Task: estimate the DFT (r2SCAN) result for tetragonal V8Cr (space group I4/mmm) (cell parameters taken from Ti8Cr).
Answer: density of states within about 0.2 eV of the Fermi level 1.995 states/eV per atom

Task: estimate the MACE-MPA-0 (machine-learned potential) result for rhombohedral GdKSe2 (space group R-3m).
Answer: volume 30.4 Å³ per atom

Q: What does hybrid DFT (HSE06) give for W3Pd2 (space group I4/mmm)?
A: The density of states within about 0.2 eV of the Fermi level is 0.578 states/eV per atom.

Task: estimate the DFT (PBEsol) result for tetragonal Ca2TaPt4Si3 (space group P-4m2).
Answer: computed band gap 0.00 eV

Q: What does SCAN give for monoclinic LiSnCl3 (space group Pm)?
A: The volume is 27.6 Å³ per atom.

Q: What does PET-OMat-S (machine-learned potential) give for CuPtNi2Al2 (space group Amm2) (-0.8% uniaxial strain along [001])?
A: The energy relative to the unstrained cell is 0.313 meV/atom and the uniaxial stress, positive in tension is -0.925 GPa.

Task: estimate the DFT (PBEsol) result for rhombohedral LuZnPO (space group R-3m) (remark: doubtful).
Answer: mean electronic relative permittivity 8.963 and long-wavelength refractive index (mean over directions) 2.994

Task: estimate the DFT (PBEsol) result for trigonal Mg3Hg3S2Te4 (space group P3m1).
Answer: energy of formation -0.54 eV per atom